DFT results

compound & symmetry & case & theory & result \\
\hline
rhombohedral C$_{2}$MnNiO$_{6}$ & R$\bar{3}$ & temperature: 300 & Boltzmann equation in r²SCAN+U & mean phonon Γ/ω at 300 K (r2SCAN+U BTE) 1.28 %; relative contribution of phonon coherences to the lattice thermal conductivity at 300 K (BTE, r2SCAN+U) 3.17 % \\
Cu2SO4 & Fddd & temperature: 300 & Boltzmann equation in r²SCAN+U & mean phonon Γ/ω at 300 K (r2SCAN+U BTE) 19.2 % \\
trigonal AsCrO$_{6}$Th & P$\bar{3}$1c & temperature: 300 & Boltzmann equation in r²SCAN+U & mean phonon Γ/ω at 300 K (r2SCAN+U BTE) 0.99 %; relative contribution of phonon coherences to the lattice thermal conductivity at 300 K (BTE, r2SCAN+U) 4.01 % \\
monoclinic copper(II) oxide & - & temperature: 300 & Boltzmann equation in r²SCAN+U & mean phonon Γ/ω at 300 K (r2SCAN+U BTE) 0.77 %; relative contribution of phonon coherences to the lattice thermal conductivity at 300 K (BTE, r2SCAN+U) 0.37 % \\
rhombohedral GeNiO$_{3}$ & R$\bar{3}$ & temperature: 300 & Boltzmann equation in r²SCAN+U+rVV10 & mean phonon Γ/ω at 300 K (r2SCAN+U BTE) 1.18 %; relative contribution of phonon coherences to the lattice thermal conductivity at 300 K (BTE, r2SCAN+U) 1.53 % \\
Mg4VO5 & R-3m & temperature: 300 & Boltzmann equation in r²SCAN+U & mean phonon Γ/ω at 300 K (r2SCAN+U BTE) 0.69 %; relative contribution of phonon coherences to the lattice thermal conductivity at 300 K (BTE, r2SCAN+U) 1.82 % \\
monoclinic silver orthovanadate & - & temperature: 300 & Boltzmann equation in r²SCAN+U & mean phonon Γ/ω at 300 K (r2SCAN+U BTE) 10.03 % \\
trigonal Ba$_{10}$O$_{24}$PtV$_{6}$ & P$\bar{3}$ & temperature: 300 & Boltzmann equation in r²SCAN+U & mean phonon Γ/ω at 300 K (r2SCAN+U BTE) 8.78 % \\